## La₃GdW₆O₂₄ (lanthanum gadolinium tungsten oxide) (P1)
DFT (r2SCAN) results
I_IR of the most intense line: 3711 km/mol per formula unit
summed intensity of all IR-active modes per unit volume: 57.43 km/mol per Å³
ratio of strongest-line to total infrared intensity (I_max/I_tot): 13 %
highest zone-centre vibrational wavenumber excluding the longitudinal-optical (LO) shift: 961 cm⁻¹